{"compound": "a-InGaZnO₄ at a low density of 5.53 g/cm³", "system": "In atom (bonded to 6 O; 3.78 Å from the defect) at an O vacancy holding two H (charge 0; as two H on metals; the missing O was bonded to 2 In and 2 Zn; nearest metals In at 2.0 Å, Zn at 2.2 Å, In at 2.3 Å, Zn at 2.5 Å and Zn at 3.5 Å)", "method": "r²SCAN", "remark": "not checked against measurements; a learned potential made the glass; with the core hole its sign may differ", "In 1s XPS binding energy shift (initial-state approximation) referenced to the mean of all In sites in the defect-free film [eV]": -0.31, "defect-induced initial-state shift in the In 1s binding energy of the same atom [eV]": -0.07}